{"formula": "HfZr₂Co₃", "sg": "#164", "xc": "SevenNet-l3i5 (machine-learned potential)", "V/N [Å³ per atom]": 16}